Simulation summary

## single B atom inserted into amorphous MoN, mean over cells
DFT (r2SCAN) results
remark: not checked against measurements; the chain of hops may not join up in DFT; a learned potential made the glass
zero-point correction to the activation energy of diffusion: -0.05 eV